Relaxed structures from a DFT study of HBr adsorbed on hydroxylated α-Al2O3(0001), with 5.1 terminal OH and 5.1 bridging OH per nm²

They can include metastable forms and reference structures, such as a clean host or a free molecule. Learned potentials proposed many of the starting structures, and made any amorphous part.

A slab (Al56BrH29O98), relaxed in r2SCAN+rVV10 with the first 56 atoms held:
184
Lattice="12.5758 0 0 -6.2879 10.891 0 0 0 29" pbc="T T F"
H 12.078 0.426 5.001
H 7.579 1.984 5.002
H 3.086 3.545 5.004
H -1.402 5.098 5.001
H 6.686 6.653 5.001
H 2.189 8.203 5
H -2.3 9.76 5
O 7.993 1.371 5.608
O 3.509 2.935 5.607
O -0.982 4.489 5.608
O 7.103 6.043 5.608
O 2.608 7.595 5.608
O -1.886 9.149 5.608
O 6.199 10.703 5.608
H 1.772 1.181 7.071
H 9.855 2.739 7.071
H 5.361 4.297 7.069
H 0.868 5.855 7.068
H -3.622 7.409 7.069
H 4.464 8.963 7.069
H -0.028 10.52 7.068
Al 7.934 1.521 7.303
Al 3.443 3.078 7.303
Al -1.048 4.633 7.303
Al 7.036 6.189 7.303
Al 2.545 7.744 7.303
Al -1.947 9.3 7.302
Al 6.138 10.855 7.303
O 1.209 1.086 7.858
O 9.293 2.642 7.858
O 4.803 4.198 7.859
O 0.311 5.755 7.858
O -4.18 7.31 7.858
O 3.904 8.866 7.857
O -0.588 10.422 7.856
O 10.981 0.625 8.012
O 3.784 1.529 8.037
O 6.489 2.181 8.012
O -0.707 3.085 8.038
O 1.997 3.737 8.011
O 7.378 4.64 8.038
O -2.493 5.293 8.012
O 2.887 6.196 8.038
O 5.591 6.848 8.012
O -1.605 7.752 8.038
O 1.1 8.405 8.012
O 6.479 9.307 8.038
O -3.392 9.96 8.012
O 1.988 10.864 8.038
Al 5.336 1.127 8.858
Al 0.845 2.683 8.858
Al 8.929 4.239 8.858
Al 4.438 5.795 8.858
Al -0.054 7.351 8.858
Al -4.545 8.906 8.858
Al 3.539 10.462 8.858
Al 2.735 0.518 9.205
Al 10.814 2.076 9.201
Al 6.325 3.631 9.204
Al 1.834 5.192 9.201
Al -2.658 6.747 9.2
Al 5.424 8.3 9.201
Al 0.936 9.855 9.206
O 4.305 0.078 10.108
O 6.742 0.547 10.129
O 9.607 0.968 10.139
O -0.186 1.637 10.102
O 2.255 2.103 10.133
O 5.115 2.517 10.142
O 7.897 3.191 10.1
O 10.341 3.662 10.129
O 0.625 4.072 10.142
O 3.404 4.743 10.1
O 5.847 5.214 10.129
O 8.708 5.632 10.141
O -1.088 6.305 10.093
O 1.356 6.771 10.124
O 4.218 7.182 10.133
O 6.999 7.859 10.098
O -3.137 8.33 10.127
O -0.276 8.744 10.138
O 2.506 9.416 10.095
O 4.949 9.888 10.12
O -4.766 10.305 10.141
Al 12.554 0.001 10.947
Al -0.914 4.681 10.943
Al 8.065 1.555 10.957
Al 3.583 3.113 10.952
Al 7.169 6.229 10.955
Al 2.68 7.784 10.963
Al -1.806 9.336 10.964
Al 5.414 1.008 11.48
Al 0.91 2.588 11.453
Al 8.993 4.15 11.456
Al 4.505 5.702 11.458
Al 0.018 7.268 11.463
Al -4.471 8.809 11.457
Al 3.595 10.366 11.462
O 8.354 0.088 12.273
O 11.221 0.496 12.286
O 1.087 0.975 12.348
O 3.864 1.623 12.295
O 6.721 2.046 12.293
O 9.165 2.528 12.317
O -0.624 3.182 12.29
O 2.232 3.593 12.301
O 4.68 4.068 12.322
O 7.459 4.744 12.28
O -2.256 5.159 12.289
O 0.19 5.623 12.299
O 2.975 6.303 12.274
O 5.833 6.71 12.286
O 8.274 7.181 12.323
O -1.532 7.853 12.266
O 1.332 8.256 12.287
O 3.8 8.722 12.269
O 6.566 9.413 12.264
O -3.155 9.823 12.288
O -0.692 10.28 12.354
Al 2.665 0.495 13.221
Al 10.717 2.081 13.199
Al 6.255 3.627 13.223
Al 1.767 5.214 13.188
Al -2.725 6.752 13.229
Al 5.341 8.297 13.191
Al 0.915 9.811 13.338
Al 3.651 3.026 13.55
Al -0.86 4.616 13.533
Al 6.327 10.787 13.544
Al 8.128 1.459 13.55
Al 7.244 6.139 13.555
Al 2.738 7.745 13.576
Al -1.729 9.234 13.557
O 6.978 0.436 14.443
O 9.69 1.076 14.378
O 5.187 2.627 14.396
O -1.979 3.542 14.425
O 0.694 4.196 14.368
O 6.09 5.088 14.417
O 8.796 5.731 14.389
O 1.612 6.616 14.411
O 4.305 7.29 14.377
O -2.916 8.207 14.406
O -0.239 8.794 14.428
O 5.177 9.74 14.382
O -4.698 10.409 14.388
O 2.503 1.976 14.458
O 7.764 3.07 14.532
O 3.277 4.623 14.533
O -1.189 6.226 14.523
O 2.366 9.292 14.464
O -0.325 1.476 14.616
O 6.873 7.734 14.559
O -2.125 10.842 14.553
Al 1.004 2.622 14.953
Al 3.661 10.347 15.043
Al 5.519 1.073 15.122
Al 9.124 4.177 15.113
Al 4.631 5.741 15.097
Al -4.358 8.857 15.114
Al 0.245 7.305 15.237
H 11.602 1.364 15.331
H 7.235 2.968 15.34
H 2.702 4.579 15.311
H -1.718 6.052 15.318
H 6.264 7.668 15.311
H -2.651 10.718 15.36
H 1.716 8.938 15.896
O 1.148 8.39 16.53
O 5.354 1.16 16.822
O 0.914 2.986 16.759
O 8.918 4.221 16.806
O 4.461 5.817 16.8
O -4.415 9.024 16.815
O 3.757 10.512 16.758
H 0.577 3.914 17.006
H 1.731 7.943 17.156
Br -0.165 5.845 17.341
H 4.328 9.932 17.262
H 5.838 0.577 17.406
H 9.368 3.647 17.423
H 4.971 5.259 17.387
H -4.049 8.371 17.411
H 1.386 2.575 17.49

A slab (Al56BrH29O98), relaxed in r2SCAN+rVV10 with the first 56 atoms held:
184
Lattice="12.5758 0 0 -6.2879 10.891 0 0 0 29" pbc="T T F"
H 12.078 0.426 5.001
H 7.579 1.984 5.002
H 3.086 3.545 5.004
H -1.402 5.098 5.001
H 6.686 6.653 5.001
H 2.189 8.203 5
H -2.3 9.76 5
O 7.993 1.371 5.608
O 3.509 2.935 5.607
O -0.982 4.489 5.608
O 7.103 6.043 5.608
O 2.608 7.595 5.608
O -1.886 9.149 5.608
O 6.199 10.703 5.608
H 1.772 1.181 7.071
H 9.855 2.739 7.071
H 5.361 4.297 7.069
H 0.868 5.855 7.068
H -3.622 7.409 7.069
H 4.464 8.963 7.069
H -0.028 10.52 7.068
Al 7.934 1.521 7.303
Al 3.443 3.078 7.303
Al -1.048 4.633 7.303
Al 7.036 6.189 7.303
Al 2.545 7.744 7.303
Al -1.947 9.3 7.302
Al 6.138 10.855 7.303
O 1.209 1.086 7.858
O 9.293 2.642 7.858
O 4.803 4.198 7.859
O 0.311 5.755 7.858
O -4.18 7.31 7.858
O 3.904 8.866 7.857
O -0.588 10.422 7.856
O 10.981 0.625 8.012
O 3.784 1.529 8.037
O 6.489 2.181 8.012
O -0.707 3.085 8.038
O 1.997 3.737 8.011
O 7.378 4.64 8.038
O -2.493 5.293 8.012
O 2.887 6.196 8.038
O 5.591 6.848 8.012
O -1.605 7.752 8.038
O 1.1 8.405 8.012
O 6.479 9.307 8.038
O -3.392 9.96 8.012
O 1.988 10.864 8.038
Al 5.336 1.127 8.858
Al 0.845 2.683 8.858
Al 8.929 4.239 8.858
Al 4.438 5.795 8.858
Al -0.054 7.351 8.858
Al -4.545 8.906 8.858
Al 3.539 10.462 8.858
Al 2.732 0.52 9.203
Al 10.816 2.077 9.204
Al 6.325 3.633 9.203
Al 1.834 5.187 9.201
Al -2.658 6.744 9.203
Al 5.429 8.3 9.204
Al 0.935 9.857 9.201
O 4.306 0.078 10.097
O 6.745 0.545 10.125
O 9.606 0.963 10.139
O -0.189 1.637 10.1
O 2.252 2.104 10.124
O 5.115 2.519 10.135
O 7.898 3.192 10.096
O 10.339 3.663 10.13
O 0.621 4.078 10.143
O 3.406 4.747 10.096
O 5.848 5.217 10.128
O 8.71 5.632 10.142
O -1.086 6.304 10.102
O 1.356 6.772 10.128
O 4.219 7.188 10.137
O 7.001 7.858 10.1
O -3.134 8.326 10.13
O -0.274 8.742 10.143
O 2.507 9.414 10.098
O 4.949 9.886 10.129
O -4.765 10.299 10.14
Al 3.578 3.114 10.949
Al 2.682 7.783 10.946
Al 12.563 0.005 10.958
Al 8.067 1.563 10.952
Al -0.916 4.674 10.961
Al 7.172 6.226 10.961
Al -1.814 9.34 10.953
Al 5.405 1.03 11.46
Al 0.908 2.587 11.461
Al 8.996 4.146 11.467
Al 4.514 5.693 11.461
Al 0.012 7.256 11.456
Al -4.477 8.809 11.465
Al 3.612 10.372 11.461
O 8.36 0.071 12.275
O 11.22 0.494 12.295
O 1.083 0.96 12.318
O 3.864 1.623 12.268
O 6.726 2.036 12.275
O 9.176 2.511 12.312
O -0.629 3.189 12.285
O 2.236 3.598 12.277
O 4.684 4.063 12.317
O 7.456 4.743 12.277
O -2.254 5.16 12.299
O 0.19 5.634 12.329
O 2.972 6.294 12.27
O 5.83 6.713 12.289
O 8.273 7.179 12.325
O -1.516 7.85 12.292
O 1.334 8.265 12.297
O 3.787 8.737 12.315
O 6.561 9.411 12.276
O -3.151 9.825 12.282
O -0.707 10.288 12.324
Al 2.654 0.516 13.222
Al 10.736 2.082 13.227
Al 6.259 3.618 13.238
Al 1.769 5.167 13.207
Al -2.741 6.739 13.242
Al 5.365 8.298 13.222
Al 0.867 9.861 13.219
Al 8.137 1.469 13.548
Al 3.651 3.013 13.542
Al 2.767 7.695 13.533
Al -1.756 9.256 13.55
Al -0.859 4.583 13.566
Al 7.238 6.129 13.564
Al -6.237 10.812 13.559
O 6.987 0.416 14.411
O 9.689 1.062 14.385
O 2.486 1.973 14.391
O 5.187 2.608 14.378
O -2.009 3.54 14.433
O 0.7 4.186 14.376
O 6.075 5.09 14.418
O 8.785 5.72 14.394
O 1.632 6.633 14.406
O 4.3 7.29 14.381
O -2.903 8.204 14.402
O -0.201 8.851 14.415
O 5.19 9.756 14.411
O -4.689 10.399 14.374
O 7.744 3.061 14.479
O 3.273 4.605 14.535
O 2.374 9.291 14.527
O -0.308 1.522 14.585
O -1.214 6.179 14.586
O 6.873 7.736 14.555
O -2.114 10.845 14.551
Al 0.155 7.27 14.987
Al 5.538 1.07 15.125
Al 1.059 2.645 15.121
Al 9.097 4.167 15.148
Al 4.619 5.733 15.11
Al -4.344 8.859 15.129
Al 3.738 10.401 15.114
H 7.312 2.962 15.349
H 1.846 9.211 15.337
H 11.678 1.449 15.353
H 2.761 4.467 15.351
H -1.744 6.121 15.442
H 6.327 7.639 15.352
H -2.638 10.729 15.363
O 8.586 3.776 16.729
O 5.358 1.087 16.814
O 1.106 2.887 16.804
O 4.386 5.835 16.798
O 0.452 7.267 16.795
O -4.439 8.998 16.819
O 3.559 10.396 16.805
H 1.177 6.704 17.104
H -0.422 7.014 17.31
H 1.512 2.28 17.422
H 4.802 5.252 17.431
H -3.94 8.388 17.369
H 4.103 9.892 17.408
H 5.989 0.766 17.454
H 8.936 4.207 17.509
Br -2.251 6.414 17.547

A slab (Al56BrH29O98), relaxed in r2SCAN+rVV10 with the first 56 atoms held:
184
Lattice="12.5758 0 0 -6.2879 10.891 0 0 0 29" pbc="T T F"
H 12.078 0.426 5.001
H 7.579 1.984 5.002
H 3.086 3.545 5.004
H -1.402 5.098 5.001
H 6.686 6.653 5.001
H 2.189 8.203 5
H -2.3 9.76 5
O 7.993 1.371 5.608
O 3.509 2.935 5.607
O -0.982 4.489 5.608
O 7.103 6.043 5.608
O 2.608 7.595 5.608
O -1.886 9.149 5.608
O 6.199 10.703 5.608
H 1.772 1.181 7.071
H 9.855 2.739 7.071
H 5.361 4.297 7.069
H 0.868 5.855 7.068
H -3.622 7.409 7.069
H 4.464 8.963 7.069
H -0.028 10.52 7.068
Al 7.934 1.521 7.303
Al 3.443 3.078 7.303
Al -1.048 4.633 7.303
Al 7.036 6.189 7.303
Al 2.545 7.744 7.303
Al -1.947 9.3 7.302
Al 6.138 10.855 7.303
O 1.209 1.086 7.858
O 9.293 2.642 7.858
O 4.803 4.198 7.859
O 0.311 5.755 7.858
O -4.18 7.31 7.858
O 3.904 8.866 7.857
O -0.588 10.422 7.856
O 10.981 0.625 8.012
O 3.784 1.529 8.037
O 6.489 2.181 8.012
O -0.707 3.085 8.038
O 1.997 3.737 8.011
O 7.378 4.64 8.038
O -2.493 5.293 8.012
O 2.887 6.196 8.038
O 5.591 6.848 8.012
O -1.605 7.752 8.038
O 1.1 8.405 8.012
O 6.479 9.307 8.038
O -3.392 9.96 8.012
O 1.988 10.864 8.038
Al 5.336 1.127 8.858
Al 0.845 2.683 8.858
Al 8.929 4.239 8.858
Al 4.438 5.795 8.858
Al -0.054 7.351 8.858
Al -4.545 8.906 8.858
Al 3.539 10.462 8.858
Al 2.733 0.524 9.202
Al 10.816 2.079 9.201
Al 6.322 3.632 9.201
Al 1.835 5.188 9.205
Al -2.654 6.742 9.205
Al 5.424 8.3 9.201
Al 0.935 9.854 9.204
O 4.302 0.076 10.1
O 6.746 0.546 10.129
O 9.606 0.965 10.142
O -0.19 1.637 10.093
O 2.254 2.103 10.124
O 5.115 2.514 10.133
O 7.897 3.192 10.098
O 10.337 3.663 10.127
O 0.623 4.077 10.138
O 3.404 4.749 10.095
O 5.847 5.221 10.12
O 8.709 5.638 10.141
O -1.085 6.302 10.109
O 1.352 6.771 10.129
O 4.218 7.192 10.139
O 7 7.86 10.102
O -3.134 8.326 10.134
O -0.275 8.741 10.142
O 2.507 9.415 10.099
O 4.951 9.886 10.129
O -4.765 10.296 10.142
Al 12.56 0.014 10.943
Al 7.165 6.224 10.947
Al 8.067 1.562 10.954
Al 3.579 3.117 10.963
Al -0.908 4.668 10.964
Al 2.675 7.778 10.957
Al -1.807 9.336 10.952
Al 5.403 1.035 11.458
Al 0.916 2.6 11.463
Al 9.003 4.141 11.457
Al 4.494 5.698 11.462
Al 0.024 7.232 11.48
Al -4.479 8.812 11.453
Al 3.603 10.373 11.456
O 8.357 0.076 12.28
O 11.219 0.492 12.288
O 1.088 0.955 12.299
O 3.873 1.635 12.273
O 6.731 2.042 12.286
O 9.172 2.513 12.323
O -0.634 3.185 12.266
O 2.23 3.589 12.286
O 4.698 4.055 12.269
O 7.465 4.745 12.264
O -2.257 5.156 12.288
O 2.964 6.312 12.273
O 5.831 6.719 12.286
O 8.273 7.198 12.348
O -1.525 7.846 12.296
O 1.331 8.27 12.293
O 3.775 8.751 12.317
O 6.562 9.405 12.29
O -3.158 9.817 12.301
O -0.71 10.291 12.322
O 0.206 5.612 12.354
Al 2.665 0.546 13.188
Al 10.749 2.085 13.229
Al 6.24 3.629 13.191
Al -2.724 6.719 13.221
Al 5.327 8.305 13.198
Al 0.865 9.851 13.222
Al 1.814 5.144 13.338
Al 7.225 6.119 13.544
Al -6.249 10.839 13.533
Al 8.142 1.471 13.555
Al 3.637 3.078 13.575
Al -0.831 4.566 13.557
Al 2.738 7.683 13.55
Al -1.739 9.249 13.55
O 6.988 0.421 14.417
O 9.695 1.063 14.389
O 2.51 1.949 14.41
O 5.203 2.623 14.376
O -2.018 3.539 14.406
O 0.659 4.126 14.427
O 6.075 5.073 14.382
O 8.776 5.741 14.388
O 1.588 6.66 14.442
O 4.3 7.299 14.377
O -0.202 8.851 14.396
O 5.207 9.766 14.425
O -4.696 10.419 14.368
O -0.291 1.558 14.522
O 3.265 4.625 14.464
O -2.887 8.2 14.458
O 2.374 9.293 14.532
O -2.113 10.846 14.534
O 7.772 3.066 14.559
O -1.226 6.175 14.554
O 6.861 7.7 14.615
Al 4.56 5.68 15.042
Al -4.386 8.846 14.952
Al 5.529 1.073 15.097
Al 9.117 4.19 15.114
Al 0.13 7.297 15.122
Al 3.734 10.4 15.113
Al 1.143 2.637 15.237
H 11.755 1.385 15.318
H 7.162 3 15.311
H 6.212 7.587 15.332
H 1.846 9.191 15.34
H -2.688 10.803 15.311
H -1.753 6.05 15.36
H 2.614 4.27 15.892
O 2.048 3.723 16.529
O 5.361 1.152 16.8
O 9.06 4.357 16.815
O 4.658 5.85 16.758
O -0.032 7.385 16.823
O -4.477 9.21 16.758
O 3.528 10.442 16.806
H -4.816 10.138 17.005
H 2.632 3.276 17.154
Br 0.731 1.179 17.34
H 5.228 5.271 17.262
H 5.867 0.592 17.387
H 9.429 3.705 17.41
H 0.453 6.802 17.406
H 3.98 9.87 17.422
H -4.011 8.796 17.492

A slab (Al56BrH29O98), relaxed in r2SCAN+rVV10 with the first 56 atoms held:
184
Lattice="12.5758 0 0 -6.2879 10.891 0 0 0 29" pbc="T T F"
H 12.078 0.426 5.001
H 7.579 1.984 5.002
H 3.086 3.545 5.004
H -1.402 5.098 5.001
H 6.686 6.653 5.001
H 2.189 8.203 5
H -2.3 9.76 5
O 7.993 1.371 5.608
O 3.509 2.935 5.607
O -0.982 4.489 5.608
O 7.103 6.043 5.608
O 2.608 7.595 5.608
O -1.886 9.149 5.608
O 6.199 10.703 5.608
H 1.772 1.181 7.071
H 9.855 2.739 7.071
H 5.361 4.297 7.069
H 0.868 5.855 7.068
H -3.622 7.409 7.069
H 4.464 8.963 7.069
H -0.028 10.52 7.068
Al 7.934 1.521 7.303
Al 3.443 3.078 7.303
Al -1.048 4.633 7.303
Al 7.036 6.189 7.303
Al 2.545 7.744 7.303
Al -1.947 9.3 7.302
Al 6.138 10.855 7.303
O 1.209 1.086 7.858
O 9.293 2.642 7.858
O 4.803 4.198 7.859
O 0.311 5.755 7.858
O -4.18 7.31 7.858
O 3.904 8.866 7.857
O -0.588 10.422 7.856
O 10.981 0.625 8.012
O 3.784 1.529 8.037
O 6.489 2.181 8.012
O -0.707 3.085 8.038
O 1.997 3.737 8.011
O 7.378 4.64 8.038
O -2.493 5.293 8.012
O 2.887 6.196 8.038
O 5.591 6.848 8.012
O -1.605 7.752 8.038
O 1.1 8.405 8.012
O 6.479 9.307 8.038
O -3.392 9.96 8.012
O 1.988 10.864 8.038
Al 5.336 1.127 8.858
Al 0.845 2.683 8.858
Al 8.929 4.239 8.858
Al 4.438 5.795 8.858
Al -0.054 7.351 8.858
Al -4.545 8.906 8.858
Al 3.539 10.462 8.858
Al 2.732 0.521 9.201
Al 10.816 2.076 9.203
Al 6.324 3.633 9.204
Al 1.834 5.189 9.202
Al -2.657 6.743 9.202
Al 5.426 8.299 9.204
Al 0.937 9.856 9.204
O 4.303 0.079 10.098
O 6.746 0.55 10.129
O 9.607 0.964 10.14
O -0.186 1.634 10.097
O 2.254 2.101 10.125
O 5.115 2.519 10.139
O 7.895 3.193 10.1
O 10.336 3.66 10.125
O 0.624 4.075 10.135
O 3.406 4.748 10.096
O 5.848 5.219 10.131
O 8.706 5.634 10.143
O -1.085 6.303 10.096
O 1.357 6.773 10.128
O 4.219 7.188 10.142
O 6.999 7.86 10.102
O -3.136 8.328 10.128
O -0.273 8.744 10.137
O 2.509 9.414 10.1
O 4.951 9.882 10.13
O -4.766 10.298 10.143
Al -0.913 4.67 10.949
Al -1.809 9.339 10.946
Al 12.559 0.005 10.954
Al 8.071 1.561 10.958
Al 3.575 3.119 10.952
Al 7.168 6.229 10.961
Al 2.681 7.782 10.961
Al 5.409 1.036 11.461
Al 0.914 2.586 11.46
Al 8.993 4.143 11.461
Al 4.505 5.702 11.467
Al 0.023 7.249 11.462
Al -4.479 8.812 11.456
Al 3.608 10.364 11.465
O 8.357 0.076 12.276
O 11.221 0.49 12.283
O 1.09 0.953 12.324
O 3.869 1.627 12.275
O 6.728 2.05 12.295
O 9.167 2.516 12.318
O -0.627 3.179 12.267
O 2.235 3.592 12.275
O 4.684 4.066 12.312
O 7.456 4.745 12.285
O -2.255 5.154 12.277
O 0.193 5.619 12.317
O 2.965 6.298 12.277
O 5.831 6.716 12.298
O 8.275 7.19 12.329
O -1.519 7.85 12.27
O 1.338 8.269 12.289
O 3.781 8.735 12.325
O 6.568 9.406 12.292
O -3.157 9.821 12.297
O -0.704 10.293 12.315
Al 2.664 0.526 13.218
Al 10.739 2.072 13.221
Al 6.244 3.638 13.228
Al 1.768 5.174 13.238
Al -2.723 6.724 13.207
Al 5.344 8.295 13.242
Al 0.873 9.854 13.222
Al 3.647 3.025 13.548
Al -0.84 4.569 13.542
Al -1.724 9.251 13.534
Al 8.136 1.477 13.558
Al 7.226 6.139 13.567
Al 2.747 7.685 13.564
Al 6.329 10.812 13.55
O 6.987 0.421 14.411
O 9.684 1.064 14.373
O 2.495 1.972 14.411
O 5.198 2.618 14.385
O -2.006 3.529 14.392
O 0.695 4.164 14.378
O 6.075 5.096 14.433
O 8.785 5.742 14.376
O 1.584 6.645 14.417
O 4.293 7.275 14.394
O -2.859 8.19 14.407
O -0.191 8.845 14.381
O 5.182 9.761 14.403
O -4.693 10.407 14.414
O 3.253 4.617 14.479
O -1.218 6.162 14.536
O -2.117 10.847 14.527
O -0.317 1.51 14.552
O 7.775 3.078 14.583
O 6.87 7.735 14.586
O 2.381 9.291 14.556
Al -4.337 8.826 14.987
Al 5.535 1.066 15.114
Al 1.048 2.627 15.126
Al 9.142 4.201 15.121
Al 4.606 5.722 15.149
Al 0.13 7.289 15.11
Al 3.74 10.415 15.129
H 2.822 4.514 15.35
H -2.645 10.768 15.337
H 11.732 1.397 15.362
H 7.186 3.006 15.352
H -1.732 6.025 15.351
H 6.342 7.676 15.442
H 1.834 9.194 15.352
O 4.098 5.327 16.73
O 5.355 1.06 16.805
O 0.875 2.652 16.814
O 9.183 4.439 16.805
O -0.093 7.392 16.799
O -4.046 8.828 16.796
O 3.641 10.561 16.818
H -3.324 8.266 17.112
H -4.923 8.578 17.31
H 5.897 0.554 17.409
H 9.588 3.833 17.424
H 0.328 6.807 17.429
H 4.135 9.95 17.373
H 1.502 2.323 17.456
H 4.451 5.75 17.513
Br 5.83 7.969 17.545

A slab (Al56BrH29O98), relaxed in r2SCAN+rVV10 with the first 56 atoms held:
184
Lattice="12.5758 0 0 -6.2879 10.891 0 0 0 29" pbc="T T F"
H 12.078 0.426 5.001
H 7.579 1.984 5.002
H 3.086 3.545 5.004
H -1.402 5.098 5.001
H 6.686 6.653 5.001
H 2.189 8.203 5
H -2.3 9.76 5
O 7.993 1.371 5.608
O 3.509 2.935 5.607
O -0.982 4.489 5.608
O 7.103 6.043 5.608
O 2.608 7.595 5.608
O -1.886 9.149 5.608
O 6.199 10.703 5.608
H 1.772 1.181 7.071
H 9.855 2.739 7.071
H 5.361 4.297 7.069
H 0.868 5.855 7.068
H -3.622 7.409 7.069
H 4.464 8.963 7.069
H -0.028 10.52 7.068
Al 7.934 1.521 7.303
Al 3.443 3.078 7.303
Al -1.048 4.633 7.303
Al 7.036 6.189 7.303
Al 2.545 7.744 7.303
Al -1.947 9.3 7.302
Al 6.138 10.855 7.303
O 1.209 1.086 7.858
O 9.293 2.642 7.858
O 4.803 4.198 7.859
O 0.311 5.755 7.858
O -4.18 7.31 7.858
O 3.904 8.866 7.857
O -0.588 10.422 7.856
O 10.981 0.625 8.012
O 3.784 1.529 8.037
O 6.489 2.181 8.012
O -0.707 3.085 8.038
O 1.997 3.737 8.011
O 7.378 4.64 8.038
O -2.493 5.293 8.012
O 2.887 6.196 8.038
O 5.591 6.848 8.012
O -1.605 7.752 8.038
O 1.1 8.405 8.012
O 6.479 9.307 8.038
O -3.392 9.96 8.012
O 1.988 10.864 8.038
Al 5.336 1.127 8.858
Al 0.845 2.683 8.858
Al 8.929 4.239 8.858
Al 4.438 5.795 8.858
Al -0.054 7.351 8.858
Al -4.545 8.906 8.858
Al 3.539 10.462 8.858
Al 2.732 0.519 9.204
Al 10.817 2.08 9.202
Al 6.324 3.635 9.2
Al 1.831 5.188 9.2
Al -2.657 6.743 9.206
Al 5.43 8.298 9.205
Al 0.933 9.856 9.201
O 4.304 0.08 10.099
O 6.748 0.55 10.129
O 9.608 0.961 10.142
O -0.189 1.631 10.101
O 2.254 2.102 10.129
O 5.115 2.52 10.141
O 7.894 3.193 10.093
O 10.338 3.659 10.124
O 0.624 4.07 10.132
O 3.406 4.748 10.098
O 5.846 5.218 10.127
O 8.707 5.632 10.138
O -1.087 6.305 10.095
O 1.356 6.777 10.12
O 4.217 7.194 10.141
O 7 7.857 10.108
O -3.139 8.326 10.129
O -0.274 8.748 10.139
O 2.509 9.416 10.102
O 4.95 9.882 10.134
O -4.766 10.297 10.142
Al 8.069 1.57 10.943
Al 2.673 7.78 10.947
Al 12.566 0.001 10.952
Al 3.575 3.118 10.954
Al -0.913 4.673 10.963
Al 7.177 6.224 10.964
Al -1.816 9.334 10.957
Al 5.4 1.038 11.456
Al 0.912 2.591 11.458
Al 9.001 4.156 11.463
Al 4.511 5.697 11.457
Al 0.002 7.254 11.462
Al -4.467 8.787 11.48
Al 3.605 10.368 11.453
O 8.359 0.07 12.29
O 11.215 0.481 12.301
O 1.087 0.956 12.322
O 3.866 1.632 12.28
O 6.727 2.048 12.288
O 9.172 2.511 12.299
O -0.618 3.191 12.273
O 2.24 3.598 12.286
O 4.681 4.069 12.323
O 7.451 4.741 12.266
O -2.261 5.145 12.287
O 0.207 5.611 12.269
O 2.973 6.301 12.264
O 5.828 6.712 12.288
O -1.527 7.868 12.273
O 1.34 8.275 12.286
O 3.782 8.754 12.348
O 6.559 9.402 12.295
O -3.16 9.826 12.293
O -0.716 10.307 12.317
O 8.291 7.168 12.354
Al 2.662 0.516 13.223
Al 10.75 2.102 13.188
Al 6.257 3.64 13.229
Al 1.748 5.185 13.191
Al 5.36 8.275 13.221
Al 0.836 9.861 13.198
Al -2.678 6.7 13.338
Al 8.123 1.504 13.533
Al 2.734 7.675 13.544
Al 3.65 3.027 13.555
Al -0.855 4.634 13.575
Al 7.253 6.122 13.557
Al -1.753 9.238 13.55
Al -6.23 10.805 13.55
O 7.003 0.431 14.425
O 9.677 1.084 14.368
O 2.497 1.977 14.417
O 5.203 2.62 14.389
O -1.982 3.505 14.411
O 0.712 4.179 14.377
O 6.067 5.095 14.407
O 8.743 5.683 14.428
O 1.584 6.629 14.381
O 4.285 7.297 14.387
O -2.903 8.216 14.442
O -0.191 8.855 14.377
O -4.694 10.407 14.396
O -0.316 1.511 14.533
O 7.793 3.114 14.523
O -1.227 6.181 14.464
O 5.197 9.755 14.458
O -2.117 10.849 14.532
O 3.28 4.622 14.559
O 6.858 7.731 14.554
O 2.37 9.256 14.615
Al 0.068 7.235 15.042
Al 3.698 10.401 14.952
Al 5.531 1.065 15.113
Al 1.038 2.629 15.097
Al 4.625 5.746 15.114
Al -4.361 8.853 15.122
Al 9.227 4.193 15.237
H 11.685 1.467 15.311
H 7.264 2.94 15.318
H 2.67 4.557 15.31
H 1.721 9.143 15.331
H -2.646 10.748 15.34
H 6.332 7.606 15.36
H -1.877 5.826 15.896
O -2.445 5.279 16.53
O 5.325 1.109 16.806
O 0.868 2.707 16.8
O 4.567 5.912 16.815
O 0.165 7.402 16.758
O -4.525 8.94 16.822
O 3.607 10.765 16.758
H 9.557 0.803 17.005
H -1.862 4.831 17.156
Br 8.817 2.734 17.34
H 0.736 6.822 17.262
H 5.775 0.536 17.423
H 1.377 2.149 17.387
H 4.933 5.26 17.411
H -4.04 8.357 17.405
H 4.076 10.352 17.491
